Computed values

[PBE] zinc-blende AlSb(110) surface, thickness t = 17.6 Å: computed VBM–CBM gap = 0.70 eV; vs observed: bulk AlSb (zincblende, F-43m): band gap = 1.65 eV
[r2SCAN] InBi, (100) film, about 10 Å thick: computed VBM–CBM gap = 0.00 eV